First-principles data

Formula & Space group & Theory & Offset of the lowest direct gap above the band gap computed with DD-r²SCANH [eV] \\
\hline
LuCdAsSe & Pnma & DD-r2SCANH with spin-orbit coupling & 0.08 \\
sodium lanthanum telluride NaLaTe2 & R-3m & DD-r2SCANH with spin-orbit coupling & 0.79 \\
CsCuZrSe2S & Cmcm & DD-r2SCANH with spin-orbit coupling & 0.00 \\
Zn3IO5F3 & Cmmm & DD-r2SCANH with spin-orbit coupling & 0.03 \\
Mg3Sn3Sb2I12 & P3m1 & DD-r2SCANH with spin-orbit coupling & 0.07 \\
LiSn2F9 & P-3c1 & DD-r2SCANH with spin-orbit coupling & 0.00 \\
CdZnIn4Se4S4 & F-43m & DD-r2SCANH with spin-orbit coupling & 0.11 \\
silver beryllium aluminum telluride AgBeAlTe3 & P21 & DD-r2SCANH with spin-orbit coupling & 0.30 \\